The O atom (of those within 4 Å) whose 1s level changes most at an O vacancy (charge +2) in glassy InGaZnO₄ was studied in r2SCAN with a full core hole (remark: such values missed their lab check; a learned potential made the glass; some sites include a lasting rearrangement of the glass), where its first-moment (centroid) shift ΔE of the O K-edge absorption versus the same atom in the defect-free host, mean for the 6 sites coordinated to 1 In and 2 Ga equals -0.04 eV, its shift of the centroid of the O K-edge absorption (relative to the same atom without the defect, mean over the 6 sites where it's bonded to 1 In, 1 Ga and 1 Zn) equals -0.04 eV, its shift of the centroid of the O K-edge absorption (relative to the same atom without the defect, mean over the 9 sites where it's bonded to 1 In, 1 Ga and 2 Zn) equals -0.15 eV and its first-moment (centroid) shift ΔE of the O K-edge absorption versus the same atom in the defect-free host, mean for the 3 sites coordinated to 1 In and 2 Zn equals -0.23 eV.